DFT results

| compound | functional | valence band offset E_v(film) − E_v(substrate) [eV] | conduction band offset E_c(film) − E_c(substrate) [eV] |
|---|---|---|---|
| ThOSe (001)/MoSe₂ (0001) junction | r2SCAN+rVV10 with HSE06 band edges | -0.893 | -0.983 |